First-principles data

1. Ca4Mg5Sc [P4/mmm]: DFT (r2SCAN) heat of formation -0.06 eV atom⁻¹
2. VIrAl2 [Fm-3m], (110) face, 4.3 Å film: MACE-MPA-0 (machine-learned potential) surface energy per unit area 1.65 J/m^2
3. aluminium sulphide [I4_1md], neutral Al-site vacancy, 40-atom cell: DFT (r2SCAN) (remark: doubtful) calculated largest energy gap near the Fermi level 1.659 eV; vs lab value: undoped Al2S3 (wurtzite): band gap = 4.1 eV (298 K)
4. inverse perovskite Ca3TlN, substitutional Na on the Ca site, 1 in 24: optB88-vdW (remark: doubtful) density of electronic states g(E) within roughly 0.4 eV on either side of the Fermi level 0.682 states/eV per atom